Calculated properties

crystal; space group; case; theory; remark; result
Ni6InSn; No. 187; -; DFT-HSE06; -; density of states within about 0.4 eV of the Fermi level 0.539 states/eV per atom
ZrAgZn2; No. 225; -; DFT-r2SCAN; -; density of states within about 0.4 eV of the Fermi level 0.400 states/eV per atom
MgCu5O8; No. 119; Ag replacing Cu (Ag_Cu) (4-fold site), 1/10 substitution; DFT-PBEsol; not the ground state; "density of states within about 0.4 eV of the Fermi level 0.673 states/eV per atom; spin polarisation near the Fermi level 28.45 %; net spin moment of the cell 11.87 μB; largest spin moment on one atom 0.701 μB"
YCuMnGe2; No. 119; neutral Cu vacancy (V_Cu), 25-atom supercell; DFT-HSE06; -; "density of states within about 0.4 eV of the Fermi level 0.306 states/eV per atom; spin polarisation near the Fermi level -33.19 %; net spin moment of the cell 20.44 μB; largest spin moment on one atom 4.060 μB"
HfTi2C; No. 65; neutral O interstitial (O_i), 36-atom supercell; DFT-PBEsol; -; density of states within about 0.4 eV of the Fermi level 0.778 states/eV per atom
Ni2Ge; P63/mmc; Ta substituting for Ge, 8.33% Ta; MS-PBEl; -; density of states within about 0.4 eV of the Fermi level 0.551 states/eV per atom
Sr3Al2SnO9; No. 164; neutral Al vacancy (V_Al), 45-atom supercell; DFT-HSE06; -; density of states within about 0.4 eV of the Fermi level 0.475 states/eV per atom
Ta2Sn2S7Se; No. 156; neutral S-on-Sn antisite (S_Sn) (site 2 of 2), 48-atom supercell; TASK; -; density of states within about 0.4 eV of the Fermi level 0.278 states/eV per atom
Pt2Si; No. 157; Al replacing Pt (Al_Pt) (11-fold site), 1/18 substitution; SCAN+rVV10; -; density of states within about 0.4 eV of the Fermi level 0.191 states/eV per atom
Ti6N2O; No. 162; -; DFT (LDA); -; density of states within about 0.4 eV of the Fermi level 0.763 states/eV per atom
rock salt ZrN; No. 225; Ce replacing Zr (Ce_Zr), 1/16 substitution; DFT-r2SCAN; -; density of states within about 0.4 eV of the Fermi level 0.361 states/eV per atom
V2NiAu; P4/mmm; neutral V vacancy, 32-atom cell; DFT-r2SCAN; -; density of states within about 0.4 eV of the Fermi level 0.976 states/eV per atom
YV6Sn6; P6/mmm; Bi substituting for Sn (6-fold site), 1 in 18; vdW-DF2; -; density of states within about 0.4 eV of the Fermi level 0.676 states/eV per atom
Ti4IrAu; P4/mmm; Pt substituting for Ir, 1 in 4; DFT-PBEsol; -; density of states within about 0.4 eV of the Fermi level 0.668 states/eV per atom
Rb2LaOsO6; No. 225; Ba replacing La (Ba_La), 1/4 substitution; DFT-HSE06; -; density of states within about 0.4 eV of the Fermi level 0.238 states/eV per atom
Pd3NiSi4; Pm; neutral Si vacancy (site 3 of 4), 32-atom cell; AM05; -; density of states within about 0.4 eV of the Fermi level 0.263 states/eV per atom
Pt5Al; No. 65; Au replacing Pt (Au_Pt) (site 1 of 3), 1/30 substitution; HISS; -; density of states within about 0.4 eV of the Fermi level 0.493 states/eV per atom
Nb2ReWSe8; No. 8; -; r²SCAN+rVV10; doubtful: the average over energy may be far from the value at the Fermi level itself, and can even change the other way; density of states within about 0.4 eV of the Fermi level 0.332 states/eV per atom
Hf3Rh4In; R-3m; -; HISS; -; density of states within about 0.4 eV of the Fermi level 0.474 states/eV per atom
La2NbIr4Ge3; P-4m2; neutral Ge vacancy (4-fold site), 30-atom cell; r²SCAN+SOC; -; density of states within about 0.4 eV of the Fermi level 0.581 states/eV per atom
TiMo3; No. 225; Ta replacing Ti (Ta_Ti), 1/8 substitution; DFT (LDA); -; density of states within about 0.4 eV of the Fermi level 0.769 states/eV per atom
La2Au4AgGe3; P-4m2; neutral Ge-on-Au antisite (site 2 of 3), 30-atom cell; r²SCAN+rVV10+SOC; -; density of states within about 0.4 eV of the Fermi level 0.378 states/eV per atom
Sr2RhPt3Si4; P-4m2; Eu substituting for Sr, 1 in 8; DFT-HSE06; -; "density of states within about 0.4 eV of the Fermi level 0.358 states/eV per atom; spin polarisation near the Fermi level 2.21 %; net spin moment of the cell 7.107 μB; largest spin moment on one atom 6.901 μB"
NbWB; P21/m; -; TM; -; density of states within about 0.4 eV of the Fermi level 0.305 states/eV per atom
MgNiSi; No. 139; neutral Si vacancy (V_Si), 30-atom supercell; DFT-PBEsol; -; density of states within about 0.4 eV of the Fermi level 0.503 states/eV per atom
MgPt8; I4/mmm; Cu substituting for Pt (next to 1 Mg and 11 Pt), 1 in 24; DFT-r2SCAN; -; density of states within about 0.4 eV of the Fermi level 0.930 states/eV per atom
Pd2Ni2AgIn5; No. 156; neutral In vacancy (V_In) (site 5 of 5), 30-atom supercell; DFT (LDA); -; density of states within about 0.4 eV of the Fermi level 0.513 states/eV per atom
NbCrTe5; No. 11; -; DFT-PBEsol; -; "density of states within about 0.4 eV of the Fermi level 0.348 states/eV per atom; spin polarisation near the Fermi level 28.47 %; largest spin moment on one atom 2.905 μB"
FeCu4S4; No. 121; Mn replacing Fe (Mn_Fe), 1/4 substitution; DFT-HSE06; -; "density of states within about 0.4 eV of the Fermi level 0.268 states/eV per atom; spin polarisation near the Fermi level 76.76 %; net spin moment of the cell 15 μB; largest spin moment on one atom 3.892 μB"
MgPd4In3; No. 139; neutral Pd-on-In antisite (Pd_In) (8-fold site), 32-atom supercell; r²SCAN+D3(BJ)-ATM; -; density of states within about 0.4 eV of the Fermi level 0.347 states/eV per atom
MnIn2SnO6; No. 148; neutral F interstitial (F_i), 30-atom supercell; DFT-HSE06; not the ground state; "density of states within about 0.4 eV of the Fermi level 0.001 states/eV per atom; net spin moment of the cell 14 μB; largest spin moment on one atom 4.418 μB"
Ta2W3Mo2; No. 12; Hf replacing Ta (Hf_Ta), 1/8 substitution; HISS; -; density of states within about 0.4 eV of the Fermi level 0.453 states/eV per atom